Calculations on a (010) slab of double perovskite RhLa₂MgO₆ (5.6 Å film) with HSE (remark: doubtful: this k-mesh is coarse for a metal) yield an EA of 4.33 eV.
Calculations on a neutral Au vacancy in AuAgS₂ [P2₁/c, #14] (32-atom cell) with HSE yield a theoretical width of the largest electronic gap close to EF of 0.288 eV and a theoretical HOMO-LUMO gap of 0.000 eV.
With r²SCAN, we obtain for a neutral Cu vacancy in TlCuF3 [I4/mcm] (30-atom cell) (remark: doubtful: the average over energy may be far from the value at the Fermi level itself, and can even change the other way) an average DOS within approximately ±0.4 eV of the Fermi level of 0.314 states/eV per atom.
Calculations on a (100) slab of Pr₂O₂Te [I4/mmm, #139] (4.0 Å film) with r²SCAN yield a maximum site-projected spin moment of 1.885 μB.
Calculations on AlGa₂Ca [Pnma, #62] with SevenNet-0 (machine-learned potential) yield an enthalpy of formation of -0.39 eV per atom.
Calculations on a neutral In vacancy in InCu₂Ca₅ [Fmmm, #69] (32-atom cell, from the pure elements) with PET-OMat-S (machine-learned potential) yield a formation energy of 1.61 eV.
Calculations on a (001) slab of LiPF₆ [Fm3̄m, #225] (14.6 Å film) with HSE yield an E_surf of 0.09 J/m^2.
With BEEF-vdW, we obtain for Ge₅Si₂C₉ [Pm, #6] (remark: doubtful: it includes the strain energy of another functional's geometry) an enthalpy of formation of 0.76 eV per atom.
Calculations on CoMg₃F₈ [C2/m, #12] with GGA-PBEsol yield an average volume per atom of 11.1 Å³ per atom.
Calculations on the (010) surface of InAl3As3Sb [Cm] (6.3 Å film) with mBEEF yield an ionisation energy of 5.61 eV.
Calculations on Ru₂TaHf [Fm3̄m, #225] with r²SCAN yield an average DOS within approximately ±0.4 eV of the Fermi level of 0.888 states/eV per atom.
With r²SCAN, we obtain for the (110) surface of Mn4Co3Ni [P4/mmm] (8.0 Å film) an E_surf of 2.35 J/m^2.
With HSE06+D3, we obtain for a 2D sheet of HfAg₂Cl₆ [P3̄1m, #162] (2 layers) an EA of 3.83 eV.
With GGA-PBEsol, we obtain for a Cl-on-S substitution in Cu₃AsS₄ [P4̄3m, #215] (1 in 16) an average DOS within approximately ±0.4 eV of the Fermi level of 0.380 states/eV per atom.
Calculations on a (101̄0) slab of ReO₃ [P6/mmm, #191] (9.3 Å film) with DFT-LDA yield a workfunction of 6.87 eV. As measured, ReO3 (Pm-3m) has a work function of 6.75 eV (film, polycrystalline).
With r²SCAN, we obtain for an Al-on-Sb substitution in SnSb₃ [R3̄m, #166] (1 in 24) a lattice parameter along the a axis of 8.609 Å, a lattice parameter c of 11.27 Å, an average distance from the dopant site to its 6 nearest neighbors of 2.998 Å and a per-atom volume change ΔV/V0 of -2.623 %.
Calculations on a Sn-on-In substitution (next to 11 Au and 1 In) in In₃Au₈ [C2/m, #12] (1 in 9) with r²SCAN yield a ΔE_sub of 0.57 eV.
Calculations on Zn₅HgS₆ [P3m1, #156] with r²SCAN yield a lattice parameter along the a axis of 3.857 Å and a lattice parameter c of 19.13 Å.
With GGA-PBEsol, we obtain for Rh2Co3Ni [P3m1] (remark: without LO-TO splitting) an ω_max(Γ) of 305 cm⁻¹.
With TASK, we obtain for AlRbSe₂ [C2/c, #15] a hole effective mass (harmonic mean over directions) of 1.515 m_0 and a median of the optical transition energies of 8.554 eV.
Calculations on a neutral Mo vacancy in Al₂CuMo [Cmmm, #65] (32-atom cell, from the pure elements) with r²SCAN yield a formation energy of 1.35 eV.
Calculations on a (100)-oriented slab of Ni₅Fe₄ (about 11 Å thick ({110} on the underlying cubic axes)) with GGA-PBEsol yield a net spin moment of 1.57 μ_B/atom.
Calculations on AlB₂AsPSb [Cm, #8] with LMBJ yield a hole effective mass (harmonic mean over directions) of 0.312 m_0.
With r²SCAN, we obtain for a (010) slab of LuRb₃F₆ [C2/m, #12] (13.1 Å film) an E_surf of 0.26 J/m^2.